Calculations on Au4Cu3Hg in I4/mmm with HSE06 yield a lowest ω_opt(Γ) (< 0 if imaginary) of 59.20 cm^-1.
Calculations on In₂WOF₅ in I4mm with PET-OMat-S (machine-learned potential) yield a lowest ω_opt(Γ) (< 0 if imaginary) of -44.17 cm^-1.
Calculations on Al₂CuInO₄ in P6̄m2 (-0.75% uniaxial strain along [11-20]) with PBEsol yield a lowest ω_opt(Γ) (< 0 if imaginary) of 58.23 cm^-1.
Calculations on C18H4Cl4As4S4 in P-1 with r2SCAN+D3(BJ) yield a lowest ω_opt(Γ) (< 0 if imaginary) of 29.68 cm^-1.
With SevenNet-0 (machine-learned potential), we obtain for Al₂GaYN₄ in C2/m a lowest ω_opt(Γ) (< 0 if imaginary) of 125.0 cm^-1.
With LDA, we obtain for Cu₇Rh in Fm3̄m a lowest ω_opt(Γ) (< 0 if imaginary) of 111.3 cm^-1.
Calculations on Co₆BSn₂ in P6̄2m with PET-OMat-S (machine-learned potential) yield a lowest ω_opt(Γ) (< 0 if imaginary) of 81.29 cm^-1.
With MACE-MPA-0 (machine-learned potential), we obtain for Bi₂CuS₄ in C2/m a lowest ω_opt(Γ) (< 0 if imaginary) of -39.98 cm^-1.
Calculations on ZnSn₂SSe₂ in Cmc2₁ with PET-MAD-S 1.6 (machine-learned potential) yield a lowest ω_opt(Γ) (< 0 if imaginary) of 42.75 cm^-1.
With HISS, we obtain for Pt₃GdGe in P4mm a lowest ω_opt(Γ) (< 0 if imaginary) of 71.88 cm^-1.
With PBEsol, we obtain for Mg4La4Li3CdIn4 in P-43m a lowest ω_opt(Γ) (< 0 if imaginary) of 44.90 cm^-1.
Calculations on CuHgTa in P4/nmm with PET-OMat-S (machine-learned potential) yield a lowest ω_opt(Γ) (< 0 if imaginary) of 13.64 cm^-1.
Calculations on ZnHg₂SSe₂ in Cmc2₁ with Stillinger-Weber (force field) yield a lowest ω_opt(Γ) (< 0 if imaginary) of 54.62 cm^-1.
Calculations on C₂₈H₁₄Cl₂N₄ in P1̄ (+0.75% biaxial strain in the (001) plane) with rVV10 yield a lowest ω_opt(Γ) (< 0 if imaginary) of 50.84 cm^-1.
With SevenNet-l3i5 (machine-learned potential), we obtain for TaTe₃Se in Ama2 a lowest ω_opt(Γ) (< 0 if imaginary) of 25.69 cm^-1.
Calculations on MoLaO₄ in I4₁/a with PET-OMat-S (machine-learned potential) yield a lowest ω_opt(Γ) (< 0 if imaginary) of -35.47 cm^-1.